DFT results

Ti2Ir2CoCuAl2 [P-4m2], neutral Cu vacancy, 32-atom cell, from the pure elements
functional: r2SCAN meta-GGA
defect formation enthalpy ΔH_f: 0.3 eV

Ba2Ga4PdZn3 [P-4m2], neutral vacancy on the Ba sublattice (V_Ba), 30-atom supercell, referenced to the pure elements
functional: r2SCAN meta-GGA
defect formation enthalpy ΔH_f: 3.3 eV

InPd5 [R32], neutral B in an interstitial position (B_i), Pd-rich environment, 24 atoms per supercell
functional: DFT (PBEsol)
remark: doubtful
defect formation enthalpy ΔH_f: -0.1 eV

YCuAs2 [C2/m], neutral O interstitial, 32-atom cell, from the pure elements
functional: DFT (PBEsol)
defect formation enthalpy ΔH_f: -1.7 eV

Al2BaPt [Cmcm], neutral Al-on-Pt antisite (Al_Pt), 32-atom supercell, referenced to the pure elements
functional: optB88-vdW
remark: doubtful: it includes the strain energy of another functional's geometry
defect formation enthalpy ΔH_f: 2.1 eV

ClHSc [R-3m], neutral vacancy on the H sublattice (V_H), 24-atom supercell, referenced to the pure elements
functional: PET-OMAD-S (machine-learned potential)
remark: doubtful: it includes the strain energy of another functional's geometry
defect formation enthalpy ΔH_f: 1.3 eV

Ba3KNb4O12 [P4/mmm], neutral Nb interstitial (Nb_i), 40-atom supercell, referenced to the pure elements
functional: HSE06 hybrid DFT
remark: doubtful: it includes the strain energy of another functional's geometry
defect formation enthalpy ΔH_f: 6.7 eV

Al4C6Ti3 [R-3m], neutral Al-on-Ti antisite (Al_Ti) (site 1 of 2), 52-atom supercell, referenced to the pure elements
functional: PET-OMAD-S (machine-learned potential)
defect formation enthalpy ΔH_f: 3.0 eV

GaPdRuZn [F-43m], neutral Zn-on-Ga antisite (Zn_Ga), 32-atom supercell, referenced to the pure elements
functional: r2SCAN meta-GGA
defect formation enthalpy ΔH_f: 0.7 eV

Ir2TaTi5 [P-4m2], neutral Ir-on-Ti antisite (Ir_Ti) (site 1 of 2), 32-atom supercell, referenced to the pure elements
functional: MACE-MPA-0 (machine-learned potential)
defect formation enthalpy ΔH_f: -0.9 eV

Mn2O6Zn [P-31m], neutral Cu in an interstitial position (Cu_i), 27-atom supercell, referenced to the pure elements
functional: r2SCAN meta-GGA
remark: doubtful
defect formation enthalpy ΔH_f: -2.3 eV

In5NP4 [I-4], neutral In-on-P antisite (In_P), 30-atom supercell, referenced to the pure elements
functional: HSE06 hybrid DFT
remark: doubtful: it includes the strain energy of another functional's geometry
defect formation enthalpy ΔH_f: 2.9 eV

AsClSe, neutral vacancy on the Cl sublattice (V_Cl) in a sheet, 36-atom supercell, referenced to the pure elements
functional: DFT-LDA
remark: doubtful: it includes the strain energy of another functional's geometry
defect formation enthalpy ΔH_f: 2.3 eV

C4NbTa2V [R3m], neutral vacancy on the Nb sublattice (v_Nb), 32-atom supercell, referenced to the pure elements
functional: PET-OMat-S (machine-learned potential)
defect formation enthalpy ΔH_f: 4.0 eV

Ge4HfNi6 [P-6m2], neutral vacancy on the Ni sublattice (V_Ni) (11-fold site), 33-atom supercell, referenced to the pure elements
functional: r2SCAN+rVV10
defect formation enthalpy ΔH_f: 1.2 eV

KIn2ClBr2 [I4/mmm], neutral Br vacancy, 30-atom cell, from the pure elements
functional: HSE06 hybrid DFT
remark: doubtful: it includes the strain energy of another functional's geometry
defect formation enthalpy ΔH_f: 3.0 eV

BrNaO2S [P21/m], neutral S-on-Br antisite (S_Br), 30-atom supercell, referenced to the pure elements
functional: HSE06 hybrid DFT
remark: doubtful: it includes the strain energy of another functional's geometry
defect formation enthalpy ΔH_f: 1.7 eV

In3Ga4AlN8 [R3m], neutral In interstitial, 48-atom cell, from the pure elements
functional: r2SCAN meta-GGA
defect formation enthalpy ΔH_f: 5.3 eV

Ge6SSe4Te [P3m1], neutral Se-on-Ge antisite (Se_Ge) (site 6 of 6), 48-atom supercell, referenced to the pure elements
functional: N12
remark: doubtful: it includes the strain energy of another functional's geometry
defect formation enthalpy ΔH_f: 2.0 eV

As4Ca2Cu3Ni [P-4m2], neutral vacancy on the Cu sublattice (V_Cu) (5-fold site), 30-atom supercell, referenced to the pure elements
functional: DFT (PBEsol)
defect formation enthalpy ΔH_f: 0.3 eV

IrNb4Ru5 [P-1], neutral vacancy on the Nb sublattice (V_Nb) (12-fold site), 30-atom supercell, referenced to the pure elements
functional: r2SCAN meta-GGA
defect formation enthalpy ΔH_f: 3.2 eV

In3PtSn2Sr3 [P31m], neutral vacancy on the Sn sublattice (V_Sn), 27-atom supercell, referenced to the pure elements
functional: DFT (PBEsol)
remark: doubtful
defect formation enthalpy ΔH_f: 1.1 eV

C6Ti5Zr [C2/m], neutral vacancy on the C sublattice (V_C) (site 1 of 2), 36-atom supercell, referenced to the pure elements
functional: PET-MAD-S 1.6 (machine-learned potential)
defect formation enthalpy ΔH_f: 0.7 eV

AgCu8NiPt2 [P2/m], neutral vacancy on the Cu sublattice (V_Cu) (site 3 of 5), 24-atom supercell, referenced to the pure elements
functional: r2SCAN+SOC
remark: doubtful: it includes the strain energy of another functional's geometry
defect formation enthalpy ΔH_f: 1.5 eV

Na2Li2ZrO4 [C2/m], neutral Li interstitial, 27-atom cell, from the pure elements
functional: WC
remark: doubtful: it includes the strain energy of another functional's geometry
defect formation enthalpy ΔH_f: 1.5 eV

InN4Sc2Y [C2/m], neutral vacancy on the N sublattice (V_N) (next to 1 In, 3 Sc and 2 Y), 32-atom supercell, referenced to the pure elements
functional: optB88-vdW
remark: doubtful: it includes the strain energy of another functional's geometry
defect formation enthalpy ΔH_f: 3.6 eV

Bi3PS3 [P21/m], neutral Bi-on-P antisite, 28-atom cell, from the pure elements
functional: r2SCAN meta-GGA
defect formation enthalpy ΔH_f: 0.8 eV

Ge8Si7Sn [P-42m], neutral vacancy on the Si sublattice (V_Si) (site 4 of 4), 32-atom supercell, referenced to the pure elements
functional: HSE06 hybrid DFT
remark: doubtful: it includes the strain energy of another functional's geometry
defect formation enthalpy ΔH_f: 3.1 eV

CrIn2S6Sc [R3], neutral Cr-on-Sc antisite (Cr_Sc), 40-atom supercell, referenced to the pure elements
functional: r2SCAN+rVV10
defect formation enthalpy ΔH_f: 3.1 eV

AgIn4AlSe8 [P-42m], neutral H interstitial, 28-atom cell, from the pure elements
functional: r2SCAN+D4
remark: doubtful: the cell, or its vacuum, may be too small for this result
defect formation enthalpy ΔH_f: 1.3 eV

C10CrTi8W [C2/m], neutral vacancy on the Ti sublattice (V_Ti) (site 2 of 4), 40-atom supercell, referenced to the pure elements
functional: DFT (PBEsol)
remark: doubtful
defect formation enthalpy ΔH_f: 9.0 eV

Al2N8Sn3Zn3 [P-4], neutral vacancy on the Sn sublattice (V_Sn) (site 2 of 2), 32-atom supercell, referenced to the pure elements
functional: r2SCAN meta-GGA
remark: doubtful
defect formation enthalpy ΔH_f: 6.6 eV